Computed values

- YRhAl5 (space group P4/mmm): LDA (VWN) (remark: doubtful) N(E) within ~0.4 eV of EF 0.251 states/eV per atom
- HfZr3S4Se4 (space group P1), neutral selenium vacancy (site 4 of 4), 24-atom cell, from the pure elements: PET-OMat-S+D3(BJ) (machine-learned potential) formation enthalpy 3.29 eV
- γ-Nb4N3: GGA-PBEsol N(E) within ~0.4 eV of EF 0.401 states/eV per atom
- MgFePd6 (space group P4/mmm): GGA-PBEsol magnetization M 0.51 μB per atom
- AuNiBi2 (space group P-3m1), neutral antisite bismuth on the nickel sublattice, 36-atom cell: r²SCAN average displacement of first-nearest-neighbor atoms away from the defect site 0.270 Å, maximum change in position of a host atom 0.311 Å
- V4CrW (space group P2/m): GGA-PBEsol incompressibility 230 GPa
- Ca9In4 (101) (space group I4/m), 4.9 Å film: HSE N(E) within ~0.2 eV of EF 0.368 states/eV per atom
- Ta3NbV2C3 (space group Cm), neutral tantalum vacancy (site 3 of 3), 27-atom cell, from the pure elements: PET-OMat-S (machine-learned potential) formation enthalpy 4.32 eV
- ZnIn2GeN4 (100) (space group I-42m), 4.8 Å film: LDA calculated band gap Eg 0.00 eV
- MnSe2O5 (001) (space group C2/c), 7.6 Å film: PBEsol+DMFT largest long-lived d-shell local moment in the paramagnetic state 4.861 μ_B, maximum short-time (τ = 0) d-shell moment 4.875 μ_B
- Cr2FeGaN (space group P4/mmm), neutral antisite chromium on the iron sublattice, 30-atom cell: r²SCAN+rVV10 total spin moment ms of the cell 42.63 μ_B, maximum atom-resolved spin moment 2.401 μ_B
- PtB (11-20) (space group P-3m1), 7.7 Å film: GGA-PBEsol N(E) within ~0.2 eV of EF 0.267 states/eV per atom